DFT results

β-Si3N4(0001) slab capped with 6.0 NH2/nm² and 6.0 NH/nm², etch step (*N)2(*NH)Ti(NH2) + HCl(g) → (*N)2(*NH)TiCl + NH3(g) (HCl replacing NH2; Ti in place of the reacting Si atom), A_cell = 1.50 nm² by r2SCAN+rVV10 => new Ti-Cl bond length in the product 2.32 Å
non-crystalline In–Ga–Zn oxide with [In]:[Ga]:[Zn] = 3:1:2, Zn atom (neighbours O at 1.88, 1.97, 1.98 and 2.05 Å; nearest metal Zn at 2.78 Å), undefected host, quenched structure no. 2 by DFT (r2SCAN) (remark: not checked against measurements; a learned potential made the glass) => Zn 1s binding energy shift without final-state effects, relative to the Zn average in the defect-free film -0.05 eV
α-cristobalite SiO2(101) slab terminated with OCH3 at 4.9 groups/nm², reaction BuSH → SBu* + H* (by S-H scission, opening one of the surface's Si-O bonds; BuSH = butanethiol), 1.63 nm² periodic slab, gas held at 10 Pa by transition-state theory on optB88-vdW//r2SCAN+rVV10 (remark: r2SCAN+rVV10 missed its lab check on sticking probabilities; with estimated vibrations) => base-10 logarithm of the unimolecular rate constant from the adsorbed state in s⁻¹ at 250 °C -7.8
neutral Ni atom interacting with a neutral Rh atom in vacuum, lowest state found, E(AB) − E(A) − E(B) by scalar-relativistic MP2 (remark: not checked against measurements) => interaction energy ΔE_int at 0.7 Å 558.5 eV, interaction energy ΔE_int at 0.8 Å 319.3 eV, interaction energy ΔE_int at 0.9 Å 189.9 eV, interaction energy ΔE_int at 1 Å 114.6 eV, interaction energy ΔE_int at 1.1 Å 68.88 eV, interaction energy ΔE_int at 1.2 Å 40.82 eV
gas-phase dissociation HfI(NMe2)2⁻ → Hf(NMe2)2⁻ + I by ωB97M-V//ωB97X-D3(BJ) (remark: not checked against measurements; includes a large, rough spin-orbit shift) => 0 K dissociation energy 4.21 eV
low-density amorphous InGaZnO4 (5.53 g/cm³), O atom (bonded to 1 Ga and 2 Zn at 1.84 to 1.95 Å), undefected host, quenched structure no. 8 by DFT (r2SCAN) (remark: such values missed their lab check; a learned potential made the glass) => ¹⁷O NMR quadrupolar coupling parameter C_Q 5.61 MHz, asymmetry ηQ of the quadrupole coupling tensor 0.42
hydroxylated monoclinic HfO2(-111), with 2.3 terminal OH and 2.3 bridging OH per nm², surface Hf atom (bonded to 6 O, and to N of the adsorbate; 1.8 Å below the adsorbate-free surface's top heavy atom) beside intact adsorbed N2H4, coverage 0.76 per nm² by r2SCAN ΔSCF on r2SCAN+rVV10 geometries (remark: its lab check passed, but had no case like this; less sure for a transition metal in a compound) => Hf 4f7/2 binding energy shift relative to the substrate peak 0.06 eV, initial-state contribution to the substrate-referenced hafnium 4f7/2 binding-energy shift -0.01 eV, final-state contribution to the Hf 4f7/2 core-level shift relative to the substrate peak 0.07 eV
gas-phase reaction Sr(C5Me5)2 + NH3 → Sr(C5Me5)(NH2) + C5Me5H by ωB97M(2)//PBE0-D3(BJ) (remark: not checked against measurements) => ΔH(298 K) of reaction 133.6 kJ mol⁻¹
Si0.5Ge0.5(100)(2×1) with two Cl per dimer (one on each atom), etch step (*Ge)SiCl3 + *Ge-Cl → *Ge-*Ge + SiCl4(g), where the two that stay were already bonded before the step (SiCl4 leaving, with a neighbour's Cl; once the site has reacted with 2 HCl), at the Si atom initially coordinated to three Cl at 2.03, 2.03 and 2.04 Å and one Ge at 2.43 Å, breaking the 2.43 Å bond, 1.22 nm² supercell by r2SCAN+rVV10 (remark: this method missed its lab check on desorption; includes the strain of a crowded layer; may include the relief of strain in an etched pit; one random arrangement of the alloy) => reaction energy to separated products 0.75 eV
HCO_ad → CH_ad + O_ad on δ-Ni2Si (100) (Ni-terminated, axes b < a < c) by rev-vdW-DF2 (remark: not checked against measurements) => reaction energy relative to isolated adsorbed species, without coadsorbate interactions -0.14 eV
ZrO2:Ge (Pca2₁, Ge on 6.25% of cation sites), in-plane lattice fixed to the polar phase's (001) plane at 0% biaxial strain, most stable orientation of this phase, one Zr30Ge2O64 special quasirandom structure by r2SCAN+rVV10 (remark: not checked against measurements) => pseudocubic lattice parameter, shortest axis 5.042 Å, intermediate pseudocubic lattice parameter 5.069 Å, long-axis lattice parameter of the pseudocubic cell 5.296 Å
freestanding anatase (I41/amd) TiO2 (100) slab with 8 cation layers, 2×1 periodicity, 4 × (oxygen exchanged for NH) on each of the two faces per 72 Å² cell by one-shot HSE06 on r2SCAN+rVV10 orbitals and geometries (remark: not checked against measurements; sensitive to the arrangement of H; the k-mesh can miss a band edge) => ionisation potential averaged over the two faces 6.55 eV